Compound & System & Method & Remark & Result \\
\hline
Si(111), with one H on each top Si atom, then modified (H replaced by F: 7.8 per nm²) & recoil ejection of SiF from the surface, kick along the outward normal to the group SiF as a whole, which has 3 Si-Si bonds to the surface and whose Si lies 1.61 Å below the highest atom, 1.15 nm² cell at 0 K & r²SCAN molecular dynamics & this method missed its lab check on differences between elements' cohesive energies; the threshold for a recoil of one of its atoms alone could be quite different & minimum recoil energy for ejection 7.30 eV; threshold recoil energy normalized to the frozen-atom removal energy 1.20 \\
amorphous oxide with a metal composition of In:Ga:Zn = 5:1:3 & O atom (bonded to 1 In and 3 Zn; 3.59 Å from the defect) at interstitial H (charge -1; as a hydroxyl; nearest metals Ga at 2.4 Å, Ga at 2.5 Å, In at 2.6 Å, Zn at 3.0 Å and In at 3.1 Å) & r2SCAN meta-GGA & not checked against measurements; a learned potential made the glass; it may ionize in a larger cell; metals trap two of the electrons, and in HSE06 such forms are almost never as stable as charge +1; includes a lasting rearrangement of the glass; without the cell's charged background, about 0.2 eV higher per unit of positive charge; with the core hole its sign may differ & initial-state O 1s core-level binding energy shift relative to the O average in the defect-free film 0.54 eV; O 1s BE shift (initial state only, same atom, defective minus pristine) 0.01 eV \\